Zr2S3Se (P-6m2) | optB88-vdW | computed VBM–CBM gap: 0.00 eV
NiAu7 (Fm-3m) | EAM (force field) (remark: without LO-TO splitting) | highest Γ-point phonon frequency: 137 cm⁻¹